{"compound": "cesium metatantalate", "space_group": "C2/m, monoclinic", "method": "DFT-r2SCAN", "formation energy [eV/atom]": -2.84}
{"compound": "NaAgTe", "space_group": "P4/nmm, tetragonal", "method": "PBEsol, at 300 K with vibrations", "volume at 300 K with vibrations by PBEsol [Å³ per atom]": 25.58}